First-principles data

According to r2SCAN ΔSCF on r2SCAN+rVV10 geometries, a C atom (in C5H13OSi; bonded to 3 H and C; one of 2 alike) of the adsorbed product of the step O-SiMe2(NMe2)* + iPrOH → O-SiMe2(OiPr)* + HNMe2 (earlier: SiMe2(NMe2)2 binds at O-H and loses NMe2 as HNMe2) on α-cristobalite SiO₂ (101) with silanol number αOH = 4.9 nm⁻² (single silanols) (coverage 0.61 per nm²) (remark: its lab check passed, but had no case like this; the product may have lower forms) has an EB(C 1s) (adsorbate-free surface E_vac = 0, calibrated to one experimental line) of 290.52 eV.